formula	space group	system	method	remark	result
gaseous ReF4	-	name: rhenium tetrafluoride	B2GP-PLYP-D3(BJ)//ωB97X-D3(BJ)	not checked against measurements; a ground state's spin is unsure	adiabatic electron affinity 3.08 eV; anion vertical detachment energy 3.22 eV
low-cristobalite SiO$_2$ (101) facet terminated by single silanols at 4.9/nm²	-	B atom (in BCl2; bonded to 2 Cl, and to O of the surface) of the adsorbed product of the step O-H* + BCl3 → O-BCl2* + HCl, coverage 0.61 per nm²	PBEsol ΔSCF on r2SCAN+rVV10 geometries	not checked against measurements; the product may have lower forms	core-level B 1s binding-energy shift (relative to B bonded to 3 Cl in gaseous BCl3) -0.80 eV
the reaction Ir(acac)3* → Ir(acac)2* + acac* on Al/Ir-terminated IrAl(110)	-	acac: acetylacetonate	rev-vdW-DF2	this method puts whole depositions too far uphill	reaction energy (each species adsorbed separately) -2.44 eV
bare W(110) surface	-	reaction HfCpCl3 → Hf(C5H5)Cl2* + Cl* (HfCpCl3 = trichloro(cyclopentadienyl)hafnium) at a full inhibitor layer of bis(dimethylamino)dimethylsilane (bound by SiMe2(NMe2)2 → SiC4H12N* + C2H6N*; 1.3 per nm²), 1.48 nm² cell, gas at 10 Pa	transition-state theory on rev-vdW-DF2//r2SCAN+rVV10	not checked against measurements; with estimated vibrations	log10 of the rate constant of the reaction from the adsorbed state in s⁻¹ (250 °C) -0.6
gallium nitride GaN	-	(N$_{\mathrm{i}}$ + B$_{\mathrm{Ga}}$) complex, charge +1, spin 1, about Cs symmetry, nucleus: N with 1 N at 1.27 Å and 2 Ga at 1.96 Å, part of the defect, 1.27 Å from the atom with the most spin	r2SCAN on HSE06 geometries	-	quadrupole coupling eQVzz/h of ¹⁴N 1.05 MHz; net spin on the atom (in its Voronoi cell) 0.739 electrons
gas-phase reaction GaCl2(OMe) → GaCl2 + OMe	-	-	a collision-limit estimate on r2SCAN-D4//PBE0-D3(BJ)	not checked against measurements	log10 of an upper bound on the high-pressure rate constant in s⁻¹ (200 °C) -17.9; log10 of an upper bound on the high-pressure rate constant in s⁻¹ (300 °C) -11.5; log10 of an upper bound on the high-pressure rate constant in s⁻¹ (400 °C) -7.1
La$_2$O$_3$(0001) (hexagonal, hydroxylated, 10.0 OH/nm²)	-	surface O atom (bonded to H and 3 La, and to Hf of the adsorbate; donating an H bond to N; 0.1 Å below the adsorbate-free surface's top heavy atom) beside the adsorbed product of the step O-H* + Hf(NMe2)4 → O-Hf(NMe2)3* + HNMe2, coverage 0.83 per nm²	r2SCAN ΔSCF on r2SCAN+rVV10 geometries	its lab check passed, but had no case like this; one of several forms of this termination; the surface is metastable, as it has a lower form; the product may have lower forms; a little less sure, as it converged slowly	core-level O 1s binding energy (from the vacuum level of the adsorbate-free surface, calibrated to one measured line) 534.22 eV
splitting of ICl(g) into atomic iodine and atomic chlorine	-	-	PBE0-D3(BJ)//ωB97X-D3(BJ)	not checked against measurements	bond dissociation energy at 0 K 2.12 eV
orthorhombic (Pca2_1) Hf$_{0.5}$Zr$_{0.5}$O$_2$(001) ferroelectric capacitor with Pt(110) electrodes at zero bias	-	8 cation planes thick, ordered alloy, fcc Pt strained to fit the film, abrupt single-domain model, polarization counted from cubic fluorite, polarized from bottom to top, with one O moved from the film's outermost layer into the electrode at the top interface, one per 79 Å², neutral cell	PBEsol on r2SCAN+rVV10 geometries	not checked against measurements; the electrode is strained by up to 5.7%; an electrode reconstructed; the defect is spread over several sites; includes a change in the film far from the defect; includes the electrode's rearranging; an unfinished lab check has two electrodes in the wrong order	energy to move that O into the electrode 2.91 eV
single gas-phase pair of neutral P and S atoms	-	lowest electronic state found, relative to the separate atoms	scalar-relativistic Hartree-Fock	not checked against measurements	interaction energy (0.125 Å apart) 12011.0 eV; interaction energy (0.15 Å apart) 8779.1 eV; interaction energy (0.2 Å apart) 5083.4 eV; interaction energy (0.25 Å apart) 3197.4 eV; interaction energy (0.3 Å apart) 2165.0 eV; interaction energy (0.35 Å apart) 1566.7 eV
reaction Ru(Me-amd)* → Ru(CH3NC(CH3)NCH2)* + H* on Ru(10-15)	-	Me-amd: N,N'-dimethylacetamidinate	optB88-vdW//rev-vdW-DF2	this method puts whole depositions too far uphill	reaction energy (each species adsorbed separately) -0.25 eV
2H-MoS2	P63/mmc	Ba on Mo's site	HSE	-	distance from the Ba atom to its nearest neighbour, S (charge 0) 2.66 Å; displacement of the Ba atom from the lattice site (charge 0) 0.87 Å; distance from the Ba atom to its nearest neighbour, S (charge -1) 2.68 Å; displacement of the Ba atom from the lattice site (charge -1) 0.68 Å; distance from the Ba atom to its nearest neighbour, S (charge -2) 2.76 Å; displacement of the Ba atom from the lattice site (charge -2) 0.06 Å